Calculated properties

Within r2SCAN, RuCu3 (P-6m2) is found to have a resistivity ρ at 300 K of 17.4 μΩ-cm.